Computed values

Formula, Case, Functional, Remark, Segregation energy from substitutional solution in the RuAl bulk (negative when the solute is bound) [eV]
Mn substituting for Al at the Σ5 (310)[001] symmetric tilt grain boundary in CsCl-type RuAl, "substituting for Al 3.2 Å from the boundary plane, one solute atom per 0.84 nm²", DFT-r2SCAN, not checked against measurements, 0.07